When Si on C's site near the interface of SiO2 on 4H-SiC(11-20) (2.0 Å into the 4H-SiC from interface 1, at a site bonded to 4 Si) is calculated with DFT (r2SCAN) (remark: one site in one model; includes a wider rearrangement of the stack; the same calculation in HSE06 missed its lab check), the effective Hubbard correlation energy U of the defect at charge +1 is 0.06 eV, the effective Hubbard correlation energy U of the defect at charge 0 is 2.32 eV and the effective Hubbard correlation energy U of the defect at charge -1 is 0.32 eV.